{"compound": "MoSeTe", "system": "Br_Te center (site 1 of 2) in a sheet, doped with 8.33% bromine", "method": "r2SCAN meta-GGA", "remark": "doubtful", "WF [eV]": 4.84}